DFT results

Y3Pd7Ga4 (space group C2/m) / DFT (r2SCAN) (remark: metallic, and in good metals electrons carry most of the heat) / bulk over shear modulus 2.84 / longitudinal sound speed 4.59 km/s / transverse sound speed 2.25 km/s / mean sound speed 2.52 km/s / Debye temperature 288 K / minimum lattice thermal conductivity 0.74 W/(m K)
AgBi2Cl8 (space group P-1) / r2SCAN+rVV10 / bulk over shear modulus 2.90 / longitudinal sound speed 2.01 km/s / transverse sound speed 0.98 km/s / mean sound speed 1.10 km/s / Debye temperature 105 K / minimum lattice thermal conductivity 0.23 W/(m K)
defect chalcopyrite ZnAl2Se4 / DFT (r2SCAN) / bulk over shear modulus 1.63 / longitudinal sound speed 4.37 km/s / transverse sound speed 2.54 km/s / mean sound speed 2.82 km/s / Debye temperature 290 K / minimum lattice thermal conductivity 0.63 W/(m K)
NaGaO2 (space group R-3m) / DFT (r2SCAN) / bulk over shear modulus 1.62 / longitudinal sound speed 7.01 km/s / transverse sound speed 4.08 km/s / mean sound speed 4.53 km/s / Debye temperature 621 K / minimum lattice thermal conductivity 1.8 W/(m K)